{"formula": "triclinic Al3Co", "sg": "P-1, triclinic", "case": "neutral cobalt-on-aluminum antisite defect (CoAl) (site 1 of 7), 32-atom cell, Co-rich growth conditions", "xc": "PET-OMat-S (machine-learned potential)", "defect formation enthalpy ΔHf [eV]": 0.29}
{"formula": "trigonal C2HfSi", "sg": "P3m1, trigonal", "case": "neutral silicon-on-hafnium antisite defect (SiHf) (site 3 of 4), relative to the pure elements, supercell of 48 atoms", "xc": "LDA", "remark": "doubtful: it includes the strain energy of another functional's geometry", "defect formation enthalpy ΔHf [eV]": 0.84}